Task: estimate the PBEsol result for Pd3PtNi6 (Cm, No. 8) (Cm chemical order, 36% hetero-pairs).
Answer: D(E) averaged from about 0.4 eV below to about 0.4 eV above EF 1.475 states/eV per atom, spin polarization near EF -56.33 %, maximum spin magnetic moment on a single atom 0.797 Bohr magnetons and energy relative to the Pm ordering with 54% unlike pairs -10.32 meV per atom

Q: What does r2SCAN+rVV10 give for ZrHf3SSe7 (Cm)?
A: The mean distance d_avg of the 6 nearest atoms from the Hf site is 2.653 Å.

Q: What does HSE06 give for Pd2Au3CuIn3 (P-62m, No. 189) (pressurized to 5 GPa)?
A: The computed bandgap energy is 0.0 eV.

Task: estimate the HSE12s result for wurtzite indium antimonide (P6_3mc, No. 186) (+2.4% [0001] uniaxial strain).
Answer: computed smallest valence-to-conduction band gap at the same k-point 0.240 eV
Experiment gives unstrained InSb (sphalerite, F-43m) a band gap of 0.18 eV (at Γ).